Computed values

Ba2Zn4InGe3 in #115 | r²SCAN | 5p-projected electron count per Ba site in the occupied bands 6.0 | occupied Ba 5p band centre relative to EF -13.53 eV | 3d-projected electron count per Zn site in the occupied bands 10 | occupied Zn 3d band centre relative to EF -7.48 eV | 5s-projected electron count per In site in the occupied bands 1.5 | occupied In 5s band centre relative to EF -5.31 eV
LaSc4Ag5 in #123 | r²SCAN | 4d-projected electron count per Ag site in the occupied bands 9.7 | occupied Ag 4d band centre relative to EF -5.30 eV